According to DFT (r2SCAN), K_{Zr} in ZrO2 (Pca2_1) (remark: this charge state isn't settled) has a distance between K and its nearest neighbor O in the +3 charge state of 2.42 Å, an off-center displacement of K (charge state +3) of 0.65 Å, a distance between K and its nearest neighbor O in the 0 charge state of 2.39 Å, an off-center displacement of K (charge state 0) of 0.42 Å, a distance between K and its nearest neighbor O in the -1 charge state of 2.39 Å and an off-center displacement of K (charge state -1) of 0.36 Å.
At the DD-RSH-CAM level, K on Hf's site in monoclinic HfO2 (P21/c) shows a distance between K and its nearest neighbor O in the -3 charge state of 2.31 Å and an off-center displacement of K (charge state -3) of 0.11 Å.